DFT results

BaV2PdO8 (space group P-3), under biaxial strain of -1% in the (11-20) plane
functional: SevenNet-l3i5 (machine-learned potential)
elastic strain energy: 0.745 meV per atom
mean in-plane stress (negative in compression): -0.787 GPa

orthorhombic bismuth metasilicate (space group Cmc21), -1% uniaxial deformation along [100]
functional: DFT (PBEsol)
elastic strain energy: 0.421 meV per atom
uniaxial normal stress (compression negative): -0.972 GPa

Na2Ga2O2SSe (space group Pm), under biaxial strain of -2% in the (001) plane
functional: r2SCAN meta-GGA
elastic strain energy: 4.835 meV per atom
mean in-plane stress (negative in compression): -2.063 GPa

SrLaO4 (space group Cm), under biaxial strain of +2.25% in the (100) plane
functional: DFT (PBEsol)
elastic strain energy: 4.014 meV per atom
mean in-plane stress (negative in compression): 1.731 GPa

inverse perovskite Ti3InN, +4.5% uniaxial deformation along [001]
functional: SG4
remark: doubtful
elastic strain energy: 3.471 meV per atom

rocksalt strontia, -0.5% uniaxial deformation along [110]
functional: rigid-ion Morse (force field)
elastic strain energy: 0.117 meV per atom
uniaxial normal stress (compression negative): -0.440 GPa

KTO (KTaO3) (space group Pm-3m), +0.5% uniaxial deformation along [110]
functional: PET-OMat-S (machine-learned potential)
elastic strain energy: 0.279 meV per atom
uniaxial normal stress (compression negative): 1.361 GPa

SrPbHf2O6 (space group Imm2), -1% uniaxial deformation along [001]
functional: MACE-MPA-0 (machine-learned potential)
elastic strain energy: 0.971 meV per atom
uniaxial normal stress (compression negative): -2.215 GPa

Sr4ZrPb3O12 (space group P-1), -1.6% biaxial strain in the (010) plane
functional: r²SCAN+SOC
elastic strain energy: 5.463 meV per atom
mean in-plane stress (negative in compression): -3.852 GPa

AgAu2TeSe3I (space group Cm), +1.5% uniaxial strain along [001]
functional: r2SCAN meta-GGA
elastic strain energy: 0.125 meV per atom
uniaxial normal stress (compression negative): 0.097 GPa

LaH2I (space group P-3m1), +5.4% shear deformation between [11-20] and [0001]
functional: r²SCAN+rVV10+SOC
elastic strain energy: 1.551 meV per atom
shearing stress: 0.415 GPa

Rb2TeS2 (space group Cmc21), under biaxial strain of +1% in the (001) plane
functional: DFT-LDA
elastic strain energy: 0.979 meV per atom
mean in-plane stress (negative in compression): 0.528 GPa

Ti4Pt4In2BiSb (space group I-4), +4.5% uniaxial strain along [110]
functional: r2SCAN meta-GGA
elastic strain energy: 18.68 meV per atom
uniaxial normal stress (compression negative): 6.685 GPa

zincblende magnesium selenide, under biaxial strain of -1.6% in the (001) plane
functional: vdW-DF-C09
elastic strain energy: 1.975 meV per atom
mean in-plane stress (negative in compression): -0.759 GPa

SrCaO2 (space group R-3m), under biaxial strain of -4.5% in the (11-20) plane
functional: PET-OMat-S (machine-learned potential)
elastic strain energy: 42.88 meV per atom
mean in-plane stress (negative in compression): -10.14 GPa

W (space group Im-3m), +1% uniaxial strain along [111]
functional: GFN1-xTB (tight binding)
elastic strain energy: 2.130 meV per atom
uniaxial normal stress (compression negative): 3.733 GPa